DFT (PBEsol) run on MgCdPd3Si in R3m, +0.8% uniaxial strain along [1-100] (remark: without LO-TO splitting) finished: highest zone-center phonon frequency = 366 cm⁻¹
DFT (PBEsol) run on MgCuAl in #74 finished: volume = 15 Å³ per atom
DFT (PBEsol) run on MgPbZnSe3 in P3m1 finished: formation energy = -0.7 eV per atom
hybrid DFT (HSE06) run on MgAg2SnTe4 in #82 finished: calculated band gap = 1.1 eV